First-principles data

compound; space group; system; theory; result
WHfC; P3m1, trigonal; -; DFT (PBEsol); "density of states within about 0.2 eV of the Fermi level 0.357 states/eV per atom; mean Fermi velocity 2.233 10⁵ m/s; shear modulus (Hill average) 115.8 GPa; Young's modulus (Hill average) 301.1 GPa; elastic constant C11 441.8 GPa; elastic constant C12 163.2 GPa"
TiZrSr2O6; P4/mmm, tetragonal; external pressure of 5 GPa; DFT (PBE); lowest optical phonon at the zone centre (negative if imaginary) -244.3 cm⁻¹
Ba3GeS4; Pm-3m, cubic; -; optB88-vdW; volume 31.2 Å³ per atom
ZnCoO2; P-4m2, tetragonal; -; DFT (PBEsol); net magnetic moment 0.00 μB per atom